First-principles data

Crystal  Symmetry  Case  Functional  Surface energy per unit area [J m⁻²]
Mn12Ge5  R32  (01-12)-oriented surface  r2SCAN  1.34
beta′-AgZn  Pm-3m  (210) surface  r2SCAN  1.11
Sr2CaO3  Fddd  (102)-oriented surface  r2SCAN  0.82
Ba3Au4Sn4  Immm  (101) surface  r2SCAN  0.64
ZrNb2C2  Immm  (010)-oriented surface  r2SCAN  2.15
Sc3Hf2Sb3  P63/mcm  (10-10)-oriented surface  r²SCAN+rVV10  1.38
NbCrSi  P-62m  (10-11)-oriented surface  r2SCAN  2.45
Sc2CoGa8  P4/mmm  (112)-oriented surface, spin-restricted  r2SCAN  1.21
LaPd2In  P63/mmc  (0001)-oriented surface  r2SCAN  1.09
LiAu3  Pm-3m  (211)-oriented surface  r2SCAN  1.02
La4Al2O9  P21/c  (011) surface  r2SCAN  1.12
Zr2CuGe4  Cmcm  (041)-oriented surface  r²SCAN+rVV10  1.69
Ga5P3Se3  Pmm2  (132)-oriented surface  r²SCAN+rVV10  0.84
Bi3(TeO6)(BO3)  P63  (10-11)-oriented surface  r2SCAN  0.62
Ca2CdZnS4  I-42m  (102)-oriented surface  r2SCAN  0.48
MgGaF5  C2221  (010)-oriented surface  r2SCAN  0.86